Simulation summary

compound, symmetry, theory, cell volume per atom [Å³ per atom]
Ag3Ca3SbP2, P-6, r2SCAN meta-GGA, 21.6